Relaxed structures from a DFT study of Ge on As's site at the As core of the 30° Shockley partial in GaAs (F-43m)

They can include metastable forms and reference structures, such as a clean host or a free molecule. Learned potentials proposed many of the starting structures, and made any amorphous part.

The defect in the dipole's cell (As287Ga288Ge, charge -1), relaxed in r2SCAN:
576
Lattice="21.4436 -19.6645 0.9696 20.3312 19.6645 -0.8532 0 0 16.0337" pbc="T T T"
As 12.494 9.41 -0.361
Ga 28.717 10.229 -0.285
As 17.197 6.138 -0.184
As 24.148 6.12 -0.152
Ga 19.517 6.944 -0.151
Ga 26.454 6.935 -0.205
As 19.49 9.397 -0.163
As 26.423 9.382 -0.208
Ga 14.829 10.217 -0.233
Ga 21.807 10.209 -0.157
As 14.855 12.677 -0.206
As 21.91 2.85 -0.072
Ga 17.261 3.687 -0.119
Ga 24.215 3.669 -0.098
As 21.807 12.663 -0.122
Ga 17.188 13.488 -0.132
Ga 24.119 13.479 -0.149
As 24.14 15.933 -0.075
Ga 22.021 0.398 0.045
As 17.251 15.944 -0.046
Ga 19.583 16.777 -0.019
As 12.981 -0.458 0.14
Ga 15.209 0.42 0.052
Ga 26.859 -2.856 0.237
Ga 12.937 -2.932 0.287
As 29.294 -6.934 0.401
As 31.642 -3.583 0.395
Ga 10.739 -6.267 0.47
Ga 31.622 -6.065 0.495
Ge 10.768 -3.911 0.476
As 8.403 -7.015 0.598
Ga 6.111 -2.907 0.72
Ga 33.999 -2.806 0.861
As 6.143 -0.427 0.858
Ga 3.909 0.44 0.966
As 41.226 -0.424 1.099
Ga 38.937 0.411 1.16
As 4.221 2.885 1.205
As 34.162 -0.365 1.279
Ga 6.582 3.692 1.27
As 6.636 6.15 1.371
Ga 34.49 3.747 1.506
As 34.527 6.188 1.536
Ga 8.982 6.932 1.557
Ga 11.328 10.256 1.617
As 11.426 2.809 1.681
As 32.19 2.995 1.675
As 13.688 6.133 1.72
Ga 29.909 7 1.673
As 29.893 9.436 1.693
As 9.575 -0.629 1.765
Ga 13.739 3.675 1.795
As 27.622 6.135 1.791
Ga 16.016 6.947 1.805
As 16 9.404 1.785
As 22.962 9.39 1.843
Ga 18.326 10.214 1.838
Ga 25.272 10.205 1.804
As 25.267 12.655 1.836
As 18.432 2.857 1.909
As 25.381 2.856 1.91
Ga 20.743 3.671 1.92
Ga 27.678 3.68 1.85
As 20.679 6.124 1.862
Ga 22.992 6.937 1.853
As 18.34 12.67 1.875
Ga 20.661 13.487 1.893
As 23.217 -0.42 2.048
As 30.042 -0.407 1.954
Ga 25.517 0.403 2.009
As 20.71 15.943 1.977
Ga 23.029 16.772 1.957
As 16.277 -0.418 2.111
Ga 11.756 0.387 2.061
Ga 18.57 0.406 2.07
As 18.731 -16.789 2.208
Ga 21.043 -15.958 2.176
As 21.044 -3.685 2.191
Ga 16.409 -2.875 2.226
Ga 23.354 -2.871 2.192
As 21.107 -13.502 2.251
Ga 16.498 -12.667 2.312
Ga 23.427 -12.684 2.262
As 16.501 -10.218 2.334
As 23.449 -10.227 2.29
Ga 18.808 -9.404 2.291
Ga 25.773 -9.412 2.333
As 18.787 -6.952 2.274
As 25.767 -6.955 2.307
Ga 21.098 -6.138 2.258
As 14.126 -3.696 2.298
As 28.051 -3.677 2.285
Ga 30.372 -2.819 2.32
Ga 14.144 -6.148 2.353
Ga 28.092 -6.133 2.378
Ga 9.579 -3.05 2.364
Ga 32.17 0.656 2.377
As 30.449 -10.255 2.484
Ga 11.882 -9.443 2.475
As 11.861 -7.015 2.492
As 32.792 -6.932 2.535
Ga 7.24 -6.19 2.605
As 7.254 -3.747 2.68
Ga 7.511 0.416 2.736
Ga 35.135 -6.149 2.757
As 35.19 -3.691 2.843
Ga 37.547 -2.89 2.937
As 2.836 -0.425 2.975
Ga 0.553 0.419 3.036
As 37.791 -0.436 3.146
Ga 35.508 0.366 3.244
As 7.794 2.833 3.263
As 35.617 2.855 3.46
Ga 10.169 3.587 3.605
As 10.163 6.074 3.594
Ga 33.383 6.984 3.564
As 12.494 9.408 3.649
Ga 31.084 3.848 3.69
As 31.051 6.261 3.68
Ga 12.492 6.932 3.699
Ga 28.741 10.232 3.716
As 14.924 2.851 3.843
As 28.841 2.862 3.842
As 17.188 6.125 3.825
Ga 26.466 6.952 3.8
As 19.489 9.394 3.844
As 26.435 9.402 3.797
Ga 14.826 10.221 3.776
As 14.846 12.684 3.806
As 21.917 2.854 3.934
Ga 17.249 3.669 3.893
Ga 24.219 3.672 3.909
As 24.16 6.126 3.854
Ga 19.51 6.938 3.858
Ga 21.808 10.211 3.851
As 21.817 12.667 3.885
Ga 17.179 13.488 3.882
Ga 24.133 13.488 3.856
As 24.177 15.947 3.934
Ga 22.058 0.403 4.043
Ga 28.912 0.382 3.98
As 17.233 15.944 3.974
Ga 19.562 16.774 3.995
As 19.766 -0.418 4.064
As 26.627 -0.421 4.057
Ga 15.049 0.403 4.082
As 22.185 -16.783 4.174
Ga 17.579 -15.963 4.231
Ga 24.515 -15.953 4.185
As 17.588 -3.691 4.223
As 24.531 -3.691 4.22
Ga 19.883 -2.871 4.19
As 12.728 -0.442 4.189
As 17.64 -13.505 4.298
As 24.585 -13.497 4.27
Ga 19.95 -12.683 4.264
Ga 26.917 -12.682 4.334
As 19.965 -10.227 4.292
Ga 22.281 -9.41 4.29
As 15.327 -6.963 4.338
As 22.265 -6.956 4.271
Ga 17.629 -6.143 4.282
Ga 24.585 -6.144 4.296
Ga 12.933 -2.897 4.288
Ga 26.848 -2.865 4.253
As 13.055 -10.251 4.443
As 26.95 -10.22 4.352
Ga 15.349 -9.41 4.352
As 29.298 -6.931 4.409
As 31.659 -3.582 4.399
Ga 29.284 -9.405 4.46
Ga 10.68 -6.131 4.477
Ga 31.628 -6.064 4.5
As 10.623 -3.653 4.497
As 8.388 -6.987 4.599
Ga 6.168 -2.905 4.717
As 6.421 -0.437 4.81
Ga 34.039 -2.844 4.854
Ga 4.098 0.414 4.937
Ga 32.256 0.65 4.86
As 41.154 -0.425 5.128
Ga 38.867 0.414 5.202
As 4.25 2.873 5.203
As 34.38 -0.432 5.274
Ga 6.598 3.679 5.262
As 6.646 6.141 5.368
Ga 34.513 3.749 5.486
As 34.538 6.187 5.547
As 32.229 2.974 5.639
Ga 8.987 6.931 5.558
Ga 11.327 10.258 5.625
As 11.383 2.782 5.712
As 13.675 6.112 5.733
Ga 29.905 7.009 5.71
As 29.891 9.445 5.714
Ga 13.72 3.646 5.812
Ga 27.67 3.686 5.828
As 27.618 6.141 5.799
Ga 16.007 6.935 5.813
As 15.996 9.394 5.79
Ga 18.324 10.207 5.845
Ga 25.272 10.2 5.813
As 25.26 12.649 5.849
As 30.243 -0.35 5.948
As 18.436 2.856 5.915
As 25.375 2.857 5.92
Ga 20.746 3.67 5.926
As 20.681 6.123 5.868
Ga 22.994 6.936 5.858
As 22.962 9.388 5.851
As 18.342 12.664 5.879
Ga 20.663 13.486 5.897
Ga 18.589 0.405 6.04
Ga 25.481 0.404 6.048
As 20.714 15.942 5.976
Ga 23.031 16.779 5.952
As 16.299 -0.424 6.058
As 23.192 -0.422 6.076
As 18.717 -16.787 6.221
Ga 21.034 -15.956 6.188
As 21.045 -3.687 6.208
Ga 16.408 -2.878 6.209
Ga 23.353 -2.872 6.206
As 21.103 -13.5 6.261
Ga 16.505 -12.666 6.319
Ga 23.422 -12.677 6.272
As 16.505 -10.218 6.348
As 23.451 -10.22 6.298
Ga 18.812 -9.405 6.303
Ga 25.776 -9.405 6.344
As 18.789 -6.954 6.289
As 25.775 -6.946 6.315
Ga 14.161 -6.162 6.344
Ga 21.099 -6.14 6.271
As 14.117 -3.71 6.28
As 28.075 -3.658 6.289
Ga 30.401 -2.782 6.319
Ga 11.626 0.375 6.265
Ga 11.88 -9.442 6.44
As 11.864 -7.003 6.432
Ga 28.104 -6.119 6.385
As 30.45 -10.257 6.49
As 32.789 -6.931 6.546
Ga 7.235 -6.21 6.629
Ga 9.534 -3.016 6.62
As 7.227 -3.77 6.714
Ga 35.129 -6.146 6.777
As 35.174 -3.688 6.879
As 2.873 -0.417 6.913
Ga 7.353 0.429 6.942
Ga 37.525 -2.879 6.957
Ga 0.585 0.419 6.992
As 37.708 -0.419 7.202
As 9.518 -0.621 7.254
Ga 35.413 0.441 7.334
As 7.759 2.852 7.289
As 35.602 2.897 7.481
Ga 10.149 3.6 7.631
As 10.154 6.082 7.605
Ga 33.374 6.995 7.567
Ga 31.086 3.731 7.675
As 31.071 6.182 7.678
Ga 12.487 6.933 7.707
As 12.493 9.408 7.656
Ga 28.727 10.229 7.731
As 28.814 2.887 7.84
As 17.194 6.132 7.833
Ga 26.459 6.94 7.812
As 26.428 9.39 7.808
Ga 14.828 10.215 7.783
As 14.854 12.676 7.811
Ga 28.999 0.443 7.913
As 14.945 2.849 7.85
As 21.912 2.851 7.945
Ga 17.257 3.679 7.898
Ga 24.217 3.672 7.919
As 24.152 6.123 7.865
Ga 19.515 6.941 7.865
As 19.489 9.394 7.853
Ga 21.806 10.208 7.86
As 21.806 12.662 7.895
Ga 17.186 13.487 7.885
Ga 24.119 13.478 7.867
As 24.137 15.932 7.941
As 26.7 -0.408 8.033
As 17.248 15.943 7.97
Ga 19.578 16.777 7.997
As 19.722 -0.417 8.082
Ga 15.21 0.407 8.069
Ga 22.022 0.399 8.062
As 22.194 -16.784 8.173
Ga 17.58 -15.959 8.247
Ga 24.524 -15.956 8.183
As 17.561 -3.686 8.229
As 24.544 -3.683 8.227
Ga 19.864 -2.869 8.195
As 12.966 -0.461 8.158
As 17.641 -13.502 8.31
As 24.588 -13.5 8.269
Ga 19.951 -12.682 8.276
Ga 26.922 -12.693 8.336
As 19.971 -10.227 8.302
Ga 22.285 -9.408 8.3
As 22.273 -6.954 8.28
Ga 17.618 -6.14 8.29
Ga 24.592 -6.138 8.303
Ga 12.989 -2.925 8.304
Ga 26.862 -2.856 8.254
As 13.03 -10.222 8.446
As 26.951 -10.229 8.359
Ga 15.338 -9.41 8.36
As 15.312 -6.96 8.352
As 29.293 -6.934 8.419
As 31.642 -3.584 8.412
Ga 29.283 -9.409 8.467
Ga 10.737 -6.308 8.486
Ga 31.622 -6.065 8.512
As 10.758 -3.899 8.491
As 8.394 -7.004 8.613
Ga 6.104 -2.906 8.736
Ga 33.999 -2.807 8.878
As 6.143 -0.429 8.874
Ga 3.906 0.44 8.983
As 41.225 -0.424 9.115
Ga 38.936 0.411 9.177
As 4.222 2.884 9.222
As 34.162 -0.366 9.296
Ga 6.585 3.685 9.286
As 6.637 6.144 9.387
Ga 34.491 3.744 9.521
As 34.53 6.184 9.55
Ga 8.982 6.93 9.574
Ga 11.327 10.255 9.634
As 11.425 2.805 9.7
As 32.19 2.995 9.691
As 13.687 6.129 9.737
Ga 29.91 7.001 9.69
As 29.893 9.439 9.713
As 9.583 -0.628 9.78
Ga 13.74 3.671 9.814
As 27.623 6.137 9.808
Ga 16.015 6.944 9.822
As 15.999 9.401 9.801
Ga 25.274 10.205 9.823
As 18.431 2.856 9.926
As 25.382 2.857 9.927
Ga 20.743 3.67 9.936
Ga 27.679 3.681 9.867
As 20.679 6.123 9.878
Ga 22.992 6.938 9.87
As 22.963 9.39 9.86
Ga 18.325 10.213 9.855
As 18.339 12.669 9.891
As 25.266 12.655 9.853
Ga 20.66 13.487 9.91
As 30.042 -0.407 9.971
Ga 25.518 0.404 10.026
As 20.704 15.942 9.992
Ga 23.02 16.773 9.972
As 16.274 -0.418 10.132
As 23.219 -0.419 10.064
Ga 11.766 0.387 10.097
Ga 18.571 0.405 10.086
As 18.731 -16.789 10.226
Ga 21.043 -15.958 10.193
As 21.046 -3.685 10.206
Ga 16.406 -2.872 10.235
Ga 23.356 -2.87 10.208
As 21.107 -13.503 10.269
Ga 16.5 -12.669 10.328
Ga 23.427 -12.684 10.279
As 23.45 -10.227 10.307
Ga 18.811 -9.405 10.307
As 18.79 -6.954 10.291
As 25.767 -6.955 10.324
Ga 21.1 -6.138 10.274
As 14.115 -3.704 10.327
As 28.052 -3.677 10.302
Ga 30.372 -2.819 10.338
As 16.504 -10.22 10.351
Ga 25.774 -9.412 10.35
Ga 14.156 -6.158 10.37
Ga 28.092 -6.133 10.395
Ga 9.567 -3.018 10.423
Ga 32.17 0.655 10.393
As 30.448 -10.257 10.501
Ga 11.88 -9.438 10.484
As 11.862 -6.998 10.515
As 32.792 -6.933 10.552
Ga 7.241 -6.198 10.637
As 7.253 -3.754 10.687
Ga 35.134 -6.149 10.774
Ga 7.496 0.408 10.765
As 35.189 -3.692 10.86
Ga 37.545 -2.89 10.954
As 2.833 -0.426 10.991
Ga 0.551 0.419 11.052
As 37.79 -0.437 11.163
Ga 35.508 0.367 11.261
As 7.798 2.826 11.279
As 35.617 2.855 11.477
Ga 10.173 3.584 11.629
As 10.163 6.072 11.611
Ga 33.383 6.985 11.574
Ga 31.084 3.849 11.706
As 31.051 6.262 11.697
Ga 12.492 6.932 11.716
As 12.493 9.407 11.666
Ga 28.741 10.233 11.74
As 17.188 6.125 11.842
Ga 26.466 6.952 11.818
As 26.435 9.402 11.816
Ga 14.826 10.221 11.793
As 14.846 12.684 11.823
As 14.925 2.851 11.862
As 28.841 2.862 11.859
Ga 17.249 3.669 11.911
Ga 24.219 3.673 11.925
As 24.16 6.126 11.871
Ga 19.51 6.938 11.875
As 19.489 9.393 11.861
Ga 21.807 10.21 11.868
As 21.817 12.667 11.901
Ga 17.179 13.488 11.899
Ga 24.133 13.487 11.877
As 24.172 15.946 11.942
Ga 28.912 0.382 11.996
As 21.917 2.854 11.95
As 17.232 15.944 11.991
Ga 19.562 16.774 12.012
As 19.766 -0.418 12.08
As 26.627 -0.42 12.074
Ga 15.049 0.404 12.107
Ga 22.058 0.403 12.059
As 22.185 -16.783 12.191
Ga 17.578 -15.963 12.248
Ga 24.515 -15.953 12.203
As 17.584 -3.69 12.232
As 24.531 -3.691 12.237
Ga 19.88 -2.87 12.2
As 12.728 -0.44 12.222
As 17.64 -13.505 12.316
As 24.585 -13.497 12.286
Ga 19.95 -12.683 12.281
Ga 26.917 -12.683 12.35
As 19.965 -10.226 12.31
Ga 22.28 -9.41 12.307
As 22.265 -6.955 12.289
Ga 17.628 -6.142 12.296
Ga 24.584 -6.143 12.313
Ga 12.935 -2.896 12.327
Ga 26.847 -2.864 12.27
As 13.055 -10.25 12.449
As 26.95 -10.221 12.368
Ga 15.349 -9.409 12.367
As 15.327 -6.962 12.36
As 29.298 -6.931 12.426
As 31.659 -3.581 12.417
Ga 29.284 -9.405 12.477
Ga 10.68 -6.132 12.514
Ga 31.628 -6.064 12.517
As 10.627 -3.654 12.515
As 8.388 -6.986 12.628
Ga 6.162 -2.904 12.739
As 6.417 -0.438 12.837
Ga 34.039 -2.844 12.871
Ga 32.256 0.651 12.877
Ga 4.095 0.414 12.954
As 41.153 -0.425 13.145
Ga 38.867 0.415 13.219
As 4.25 2.873 13.22
As 34.379 -0.431 13.291
Ga 6.599 3.678 13.28
As 6.647 6.141 13.382
Ga 34.511 3.753 13.502
As 34.536 6.191 13.561
Ga 8.987 6.931 13.575
Ga 11.327 10.258 13.642
As 11.385 2.783 13.731
As 32.228 2.975 13.655
Ga 29.903 7.01 13.727
As 29.892 9.443 13.734
Ga 13.72 3.65 13.831
Ga 27.67 3.685 13.845
As 13.676 6.115 13.75
As 27.617 6.139 13.816
Ga 16.008 6.937 13.83
As 15.997 9.396 13.807
Ga 25.271 10.201 13.833
As 18.438 2.857 13.932
As 25.374 2.856 13.936
Ga 20.747 3.671 13.943
As 20.681 6.124 13.885
Ga 22.993 6.936 13.875
As 22.96 9.388 13.867
Ga 18.325 10.209 13.862
As 25.261 12.649 13.868
As 18.342 12.665 13.896
Ga 20.664 13.486 13.914
As 30.242 -0.35 13.965
As 20.717 15.943 13.991
Ga 23.035 16.778 13.969
As 16.301 -0.422 14.078
As 23.191 -0.422 14.092
Ga 18.589 0.406 14.057
Ga 25.48 0.403 14.064
As 18.717 -16.787 14.238
Ga 21.033 -15.956 14.205
As 21.04 -3.687 14.222
Ga 16.408 -2.878 14.221
Ga 23.349 -2.872 14.221
As 21.102 -13.5 14.279
Ga 16.503 -12.664 14.335
Ga 23.422 -12.676 14.289
As 23.45 -10.22 14.315
Ga 18.809 -9.403 14.32
As 18.785 -6.951 14.306
As 25.775 -6.946 14.332
Ga 21.095 -6.139 14.287
As 14.127 -3.701 14.311
As 28.075 -3.657 14.306
Ga 30.4 -2.782 14.336
Ga 11.616 0.376 14.304
As 16.502 -10.216 14.366
Ga 11.883 -9.445 14.449
Ga 25.776 -9.405 14.36
Ga 14.149 -6.153 14.362
Ga 28.103 -6.119 14.402
As 30.45 -10.256 14.507
As 11.865 -7.019 14.456
As 32.789 -6.93 14.563
Ga 7.234 -6.201 14.664
As 7.22 -3.762 14.721
Ga 9.545 -3.044 14.678
Ga 35.129 -6.146 14.794
As 35.174 -3.687 14.896
As 2.873 -0.417 14.93
Ga 37.526 -2.878 14.975
Ga 0.585 0.42 15.008
Ga 7.361 0.439 14.967
As 37.707 -0.418 15.219
As 9.508 -0.623 15.266
As 7.756 2.862 15.308
Ga 35.412 0.444 15.351
As 35.601 2.901 15.498
Ga 10.149 3.604 15.647
As 10.155 6.085 15.622
Ga 33.373 6.997 15.584
Ga 31.085 3.732 15.692
As 31.07 6.182 15.695
Ga 12.488 6.936 15.724
Ga 28.998 0.443 15.929
As 14.952 2.861 15.867
As 28.813 2.886 15.857
As 19.721 -0.417 16.099
As 26.699 -0.408 16.05
As 22.194 -16.784 16.189
Ga 24.524 -15.956 16.2
As 17.56 -3.684 16.246
As 24.541 -3.683 16.243
Ga 19.861 -2.869 16.212
Ga 17.579 -15.958 16.264
As 17.639 -13.501 16.327
As 24.588 -13.499 16.286
Ga 19.949 -12.681 16.292
As 19.968 -10.225 16.318
Ga 22.283 -9.408 16.317
As 22.271 -6.953 16.296
Ga 17.61 -6.138 16.307
Ga 24.59 -6.138 16.319
Ga 26.923 -12.693 16.351
As 26.951 -10.228 16.375
Ga 15.333 -9.404 16.378
As 15.306 -6.955 16.369
As 13.027 -10.222 16.463
Ga 29.283 -9.408 16.484
